According to r²SCAN+D3(BJ), a V(Cl)× center in RbCdIrCl6 in P312 (27-atom cell) has a net μ_spin per cell of 1 Bohr magnetons and a max. atomic spin moment ms of 0.625 Bohr magnetons.